First-principles data

* IrNb6Si(021) surface [#53]: DFT (r2SCAN) surface energy 2.52 J/m²